RuAg2O2F4 (C2/m) was studied in r2SCAN, where its lattice constant a equals 9.840 angstrom, its unit cell dimension b equals 5.717 angstrom, its c equals 5.440 angstrom, its density equals 5.380 g/cm³, its average nearest-neighbor distance equals 1.926 angstrom and its β angle of the conventional unit cell equals 121.0 degrees. BaAg2GeSe3S (Cm) (+0.75% biaxial strain in the (010) plane) was studied in r2SCAN, where its lattice constant a equals 8.419 angstrom, its unit cell dimension b equals 9.979 angstrom, its c equals 6.517 angstrom, its density equals 5.479 g/cm³, its average nearest-neighbor distance equals 2.511 angstrom and its shortest Ag–neighbor distance in the first coordination shell equals 2.599 angstrom. Within r2SCAN, Ta2Ir5RuGe4 (I4/mmm) is found to have a lattice constant a of 4.110 angstrom, a c of 20.77 angstrom, a density of 16.23 g/cm³, an average nearest-neighbor distance of 2.629 angstrom, a shortest Ir–neighbor distance in the first coordination shell of 2.570 angstrom and a first-shell Ir bond distance (max.) of 3.169 angstrom. Y2W (I4/mmm) (at 2 GPa) was studied in r2SCAN, where its lattice constant a equals 3.339 angstrom, its c equals 13.76 angstrom, its density equals 7.829 g/cm³, its average nearest-neighbor distance equals 2.999 angstrom, its shortest Y–neighbor distance in the first coordination shell equals 2.999 angstrom and its first-shell Y bond distance (max.) equals 2.999 angstrom. Within r2SCAN, Y4RuNi3 (I4/mmm) is found to have a lattice constant a of 4.771 angstrom, a c of 27.05 angstrom, a density of 6.826 g/cm³ and an average nearest-neighbor distance of 2.915 angstrom. Within r2SCAN, BaSnBi2 (Cmcm) is found to have a lattice constant a of 4.895 angstrom, a unit cell dimension b of 12.58 angstrom, a c of 9.168 angstrom, a density of 7.930 g/cm³ and an average nearest-neighbor distance of 3.304 angstrom. Experimentally, unstrained CeFeSi (tetragonal, P4/nmm) has a = 4.062, c = 6.752 Å (X-ray diffraction). CeFeSi (P4/nmm) (+1.5% biaxial strain in the (001) plane) was studied in PBEsol, where its lattice constant a equals 4.052 angstrom, its c equals 6.503 angstrom, its density equals 6.968 g/cm³, its average nearest-neighbor distance equals 2.516 angstrom, its shortest Fe–neighbor distance in the first coordination shell equals 2.341 angstrom and its first-shell Fe bond distance (max.) equals 2.341 angstrom. Within r2SCAN, Au4In3Sb3 (P3m1) is found to have a lattice constant a of 4.585 angstrom, a c of 13.29 angstrom, a density of 10.27 g/cm³, an average nearest-neighbor distance of 2.828 angstrom, a shortest Au–neighbor distance in the first coordination shell of 2.781 angstrom and a first-shell Au bond distance (max.) of 3.142 angstrom. Within r2SCAN, In4P2BiSb (Pmm2) (-1% uniaxial strain along [100]) is found to have a lattice constant a of 4.380 angstrom, a unit cell dimension b of 8.871 angstrom, a c of 6.339 angstrom, a density of 5.743 g/cm³, an average nearest-neighbor distance of 2.665 angstrom and a shortest Bi–neighbor distance in the first coordination shell of 2.852 angstrom. Within r2SCAN, YLuAl2O6 (P-3m1) (-1% uniaxial strain along [1-100]) is found to have a lattice constant a of 3.390 angstrom, a c of 11.48 angstrom, a density of 5.975 g/cm³, an average nearest-neighbor distance of 1.924 angstrom, a shortest Al–neighbor distance in the first coordination shell of 1.814 angstrom and a first-shell Al bond distance (max.) of 1.968 angstrom. Within r2SCAN, Ca3W2N6 (I4/mmm) (+1% biaxial strain in the (001) plane) is found to have a lattice constant a of 3.932 angstrom, a c of 19.59 angstrom, a density of 6.270 g/cm³, an average nearest-neighbor distance of 2.056 angstrom, a shortest W–neighbor distance in the first coordination shell of 1.806 angstrom and a first-shell W bond distance (max.) of 2.004 angstrom. Within r2SCAN, ordered Hf0.25Ti0.75Se2 (C2/m) (at 1.5 GPa) is found to have a lattice constant a of 11.45 angstrom, a unit cell dimension b of 7.215 angstrom, a c of 6.445 angstrom, a density of 5.951 g/cm³, an average nearest-neighbor distance of 2.515 angstrom and a shortest Se–neighbor distance in the first coordination shell of 2.505 angstrom.